Within r²SCAN+rVV10//rev-vdW-DF2, SiH(CH3)2 adsorbed on the Ru (0001) facet (remark: the same calculation in rev-vdW-DF2 missed its lab check) is found to have a formation energy relative to CH4(g), SiH4(g) and H2(g) of -1.89 eV. Mo(CH2CCH2) adsorbed on Mo(321) was studied in r²SCAN+rVV10//rev-vdW-DF2 (remark: the same calculation in rev-vdW-DF2 missed its lab check), where its formation energy with Mo(s), CH4(g) and H2(g) as reference states equals 2.39 eV.